{"formula": "NiRh₃Si₈", "sg": "Pm3̄m, no. 221", "xc": "r2SCAN meta-GGA", "remark": "doubtful", "energy of mixing ΔE_mix (reference states: NiSi₂ and RhSi₂, both in space group Fm3̄m) [meV atom⁻¹]": -27.17}